Calculated properties

1. adsorbate-free AlN(10$\bar{1}$0), etch step *AlBr + HBr(g) → *AlBr-Br + H (on 1 N) (HBr splitting its H-Br bond; once the site has reacted with 1 HBr), 0.93 nm² supercell: rev-vdW-DF2//r²SCAN+rVV10 (remark: not checked against measurements) adsorption energy before reaction (negative if bound) -0.88 eV